* K4B10O15(OH)4 (space group C2/c), Ge on B's site, site 8f at 0.04 0.34 0.83, in the growth that favours it most: r2SCAN with HSE06 band edges formation energy with Fermi level in mid gap 1.71 eV